Calculated properties

HISS run on interstitial H in non-crystalline In-Ga oxide of metal ratio In:Ga = 3:1 (remark: a learned potential made the glass; not checked against measurements) finished: σ over sites of the lowest single-hop barrier, proton hopping to another O, charge +1 = 0.25 eV